crystal & space group & case & functional & remark & result \\
\hline
monoclinic CdO6Zn5 & C2/m, no. 12 & neutral V_O (next to 1 Cd and 5 Zn), 24-atom cell & HSE06 & - & computed max. energy gap near EF 1.456 eV; computed energy of the lowest unoccupied state relative to the highest occupied state 1.456 eV \\
cubic CaSiSr & F-43m, no. 216 & (110) surface, 5.2 Å film & PBEsol & - & electron affinity (EA) 2.51 eV \\
orthorhombic Se2Si & - & vanadium substitutional on Si, 1 in 12 & rVV10 & - & net spin magnetisation per cell 1 μ_B; maximum spin magnetic moment on a single atom 0.971 μ_B \\
Ga3Al2PAs4 & P1 & Te substituting for As (site 4 of 4), 1 in 12 & HSE06 & doubtful: it includes the strain energy of another functional's geometry & substitution energy 1.44 eV \\
hexagonal C3Ca3Se & P-6m2, no. 187 & (11-20) surface, 4.0 Å film & r2SCAN+D3(BJ)-ATM & - & surface energy γ 0.80 J m⁻² \\
B2 PdCu & Pm-3m & Ta substituting for Cu, 1 in 16 & r2SCAN+SOC & - & average DOS within approximately ±0.4 eV of the Fermi level 0.388 states/eV per atom \\
tetragonal NbW & P4/nmm, no. 129 & (100) surface, 11.3 Å film & LDA & - & E_vac − EF 4.80 eV \\
monoclinic AsCdSbSn & Cm, no. 8 & - & PET-OMat-S (machine-learned potential) & - & G_VRH 14.69 GPa; Hill-averaged Young's modulus 38.91 GPa; isotropic Poisson ratio (VRH) 0.324; aggregate compressional wave velocity VP 3.239 km s⁻¹; polycrystalline shear wave velocity 1.651 km s⁻¹; Debye temperature from elastic constants 171.8 K \\